DFT results

Mg2Zn3S4Te (space group R3m) | SevenNet-0 (machine-learned potential) (remark: without LO-TO splitting) | highest Γ-point phonon frequency 374 cm⁻¹
Au2InO4 (space group I41/a), on the lattice of Cu2InO4 | DFT-PBEsol (remark: without LO-TO splitting) | highest Γ-point phonon frequency 667 cm⁻¹
LaScGa$_4$ (space group #191) | hybrid DFT (HSE06) (remark: without LO-TO splitting) | highest Γ-point phonon frequency 230 cm⁻¹
Na$_2$ThAs$_2$ (space group #164), +2.4% biaxial (11$\bar{2}$0) strain at constant perpendicular cell length | hybrid DFT (HSE06) (remark: without LO-TO splitting) | highest Γ-point phonon frequency 186 cm⁻¹
ordered Ta$_{0.5}$Nb$_{0.5}$Pt (space group #12) | DFT-PBEsol (remark: without LO-TO splitting) | highest Γ-point phonon frequency 232 cm⁻¹
LaY$_2$NC$_2$ (space group #164), (0001) biaxial strain, ε = -2% | DFT-PBEsol (remark: without LO-TO splitting) | highest Γ-point phonon frequency 472 cm⁻¹
Cd6SSe2Te3 (space group Pm) | MACE-MPA-0 (machine-learned potential) (remark: without LO-TO splitting) | highest Γ-point phonon frequency 237 cm⁻¹
NiCu3 (space group Pm-3m), on the lattice of NiPt3 | hybrid DFT (HSE06) (remark: doubtful; without LO-TO splitting) | highest Γ-point phonon frequency 146 cm⁻¹
YAsO$_3$ (space group #160) | DFT-PBEsol (remark: without LO-TO splitting) | highest Γ-point phonon frequency 724 cm⁻¹
ordered Y$_2$As$_{0.5}$Sb$_{0.5}$Bi (space group #10), constrained to the Sc$_4$AsSbBi$_2$ lattice | DFT (r2SCAN) (remark: without LO-TO splitting) | highest Γ-point phonon frequency 232 cm⁻¹
KLiZrF6 (space group P312) | DFT (r2SCAN) (remark: without LO-TO splitting) | highest Γ-point phonon frequency 576 cm⁻¹
MoSe$_3$ (space group #14) | DFT-PBEsol (remark: without LO-TO splitting) | highest Γ-point phonon frequency 284 cm⁻¹
In5P2As2Sb (space group Imm2) | PET-OMAD-S (machine-learned potential) (remark: without LO-TO splitting) | highest Γ-point phonon frequency 300 cm⁻¹
KNCO (space group #160) | DFT-PBEsol (remark: without LO-TO splitting) | highest Γ-point phonon frequency 2232 cm⁻¹
GeH3Cl (space group Cmc21), at 6 GPa | rVV10 (remark: without LO-TO splitting) | highest Γ-point phonon frequency 2228 cm⁻¹
TiWCAs (space group P63mc) | PET-MAD-S 1.6 (machine-learned potential) (remark: without LO-TO splitting) | highest Γ-point phonon frequency 614 cm⁻¹